DFT results

compound & space group & method & electron band mass [mₑ] \\
\hline
TlMnSbI6 & P312 & r2SCAN+U+rVV10 & 0.72 \\
monoclinic Rb$_{3}$Nd$_{2}$BiSe$_{6}$ (rubidium neodymium bismuth selenide) & C2/m & r2SCAN+rVV10 & 0.79 \\
monoclinic BaP$_{3}$ (barium phosphide) & C2/m & r2SCAN meta-GGA & 0.27 \\
monoclinic MgZn$_{2}$SeO$_{6}$ & C2/c & r2SCAN meta-GGA & 0.34 \\